DFT results

| Formula | Case | Functional | Remark | Result |
|---|---|---|---|---|
| silicon-I | copper at a substitutional site, charge 0, spin 1/2, about Cs symmetry, nucleus: Si with 3 Si at 2.32 to 2.39 Å and 1 Cu at 2.33 Å, 3.67 Å from the atom with the most spin | DD-PBE0 on HSE06 geometries | not the lowest state that a search found; not HSE06's ground state; may be spin-contaminated; sensitive to the k-mesh | ∫(ρ↑ − ρ↓) dV over the atom's Voronoi cell -0.049 electrons |
| fcc Ir(111) / D513 Ni2Al3(11-20) junction | listed bottom to top, common cell with 11:2 surface unit cells, peak strain 2.6%, successive crystals' close-packed directions rotated 2° | RPBE | the same calculation in r2SCAN missed its lab check; an idealized interface | work of adhesion between lower Ir and upper Ni2Al3 3.55 J m-2 |